(110) tetragonal Pt3Zn2 surface in P4/mmm, 7.9-Å-thick slab; r²SCAN; density of states within about 0.2 eV of the Fermi level 0.507 states/eV per atom
tetragonal Ba3GeO in I4/mcm; DFT-LDA (remark: doubtful: it includes the strain energy of another functional's geometry); formation energy -1.44 eV/atom
tetragonal Mg2CdN2 in I4/mmm; HSE (remark: doubtful); computed smallest direct gap 0.627 eV
monoclinic Al3AsSb2 in Pm, Zn_Al (site 4 of 6), 1/12 substitution; DFT-LDA; computed widest gap near the Fermi level 0.603 eV; computed gap between filled and empty levels 0.000 eV
monoclinic Sc3Au2Al3Zn in Cm; MACE-MPA-0 (machine-learned potential); formation energy -0.62 eV/atom
Cu5ZnO8 in I-4m2, Li substituting for Cu (4-fold site), 1 in 10; GGA-PBEsol; density of states within about 0.4 eV of the Fermi level 0.644 states/eV per atom; spin polarisation near the Fermi level 25.40 %; net spin moment of the cell 12.07 μB; largest spin moment on one atom 0.718 μB
(11-20) hexagonal ordered W0.25Mo0.75Ru surface in P-6m2, 4.1-Å-thick slab; r2SCAN+SOC; computed band gap 0.00 eV
orthorhombic PdAu4In2 in Cmmm, neutral Pd_In, supercell size: 28 atoms, reference: pure elements; GGA-PBEsol; formation energy 0.74 eV
triclinic In3AsSb2 in P1, neutral Va_As, simulation box of 36 atoms; GGA-PBEsol (remark: doubtful: a label or description may not fit the structure that was computed); density of states within about 0.4 eV of the Fermi level 0.419 states/eV per atom
(010) monoclinic CuSn2As3 surface in Cc, 6.2-Å-thick slab; r²SCAN; mean distance to the nearest neighbour 2.437 Å; distance between the film's outermost nuclei 4.663 Å; shortest distance between two atoms 2.337 Å
tetragonal Ba3MgAg2 in P4/mmm; GGA-PBEsol; density of states within about 0.2 eV of the Fermi level 1.052 states/eV per atom; shear modulus (Hill average) 11.60 GPa; Young's modulus (Hill average) 29.80 GPa; elastic constant C11 36.57 GPa; elastic constant C12 15.98 GPa; elastic constant C13 17.83 GPa
(110) tetragonal AuAgIn surface in I4mm, 12.6-Å-thick slab; GGA-PBEsol; work function 4.58 eV
NiAs-type AlP in P63/mmc, (10-10) surface, 18.6 Å film; PET-OMat-S (machine-learned potential); surface energy 0.90 J/m2
(110) tetragonal ordered Mg0.75Zn0.25Au surface in P4/mmm, 9.2-Å-thick slab; HSE; computed band gap 0.00 eV
Nb2Mo3 in C2/m; r²SCAN; lattice constant a 13.15 Å; lattice constant b 4.529 Å; lattice constant c 2.794 Å; density 9.541 g/cm³; mean distance to the nearest neighbour 2.717 Å; β of the conventional cell 97.92 °
(001) orthorhombic Si3C surface in Cmcm, 6.6-Å-thick slab; MACE-MPA-0 (machine-learned potential); surface energy 1.31 J/m2
(110) cubic ZrRuRhGa surface in F-43m, 8.8-Å-thick slab; PET-OMat-S (machine-learned potential); surface energy 1.83 J/m2
rhombohedral Cu3VS3Te in R3m; TASK; computed widest gap near the Fermi level 1.094 eV; computed gap between filled and empty levels 1.094 eV
MgScRhZn in F-43m, (110) surface, 9.0 Å film; HSE (remark: doubtful: it includes the strain energy of another functional's geometry); surface energy 1.21 J/m2
tetragonal Zr2Ge in I4/mcm; rMS-RPBEl; density of states within about 0.4 eV of the Fermi level 0.568 states/eV per atom
(10-10) hexagonal Mn5Ni surface in P-62m, 11.1-Å-thick slab; MACE-MPA-0 (machine-learned potential); surface energy 2.39 J/m2
LuPtSn in P-62m, (10-10) surface, 6.4 Å film; HISS; work function 3.55 eV
(110) tetragonal Mn2CoZn surface in P4mm, 4.0-Å-thick slab; HISS; computed band gap 0.00 eV
(10-11) trigonal PtAg2 surface in P-3m1, 11.4-Å-thick slab; BLYP (remark: doubtful: it includes the strain energy of another functional's geometry); surface energy 0.68 J/m2